DFT results

CsAsSe₃ [P2₁, no. 4] by r²SCAN+rVV10 → effective hole mass 9° away from the [101] direction 1.4 mₑ, hole effective mass along b 1.8 mₑ, effective hole mass 20° away from the [101̄] direction 4.8 mₑ